Calculated properties

Ti2IrPtSi4 (space group Pm), -3% biaxial strain in the (100) plane
functional: LDA
distance from Ti to its farthest first-shell neighbor: 3.007 Å
strain along the (100) plane normal: 3.022 %

monoclinic Ti5Mo2C3N4 (space group Cm, no. 8), +1.5% (001) biaxial strain
functional: PBEsol
distance from Ti to its farthest first-shell neighbor: 2.170 Å
strain along the (001) plane normal: -0.995 %

BaHfTi2O7 (space group Imma)
functional: r²SCAN
distance from Ti to its farthest first-shell neighbor: 2.049 Å

monoclinic Nb2TiWO8 (space group Cm, no. 8), [001] axis strained uniaxially by +0.75%
functional: r²SCAN
distance from Ti to its farthest first-shell neighbor: 2.272 Å
strain averaged over the two transverse directions: -0.138 %